At the DFT-r2SCAN level, Sn substituting for P (next to 3 Al and 1 Ga) in Ga5Al3N6P2 (Cm) (1 in 4) shows a density of states within about 0.4 eV of the Fermi energy of 0.039 states/eV per atom.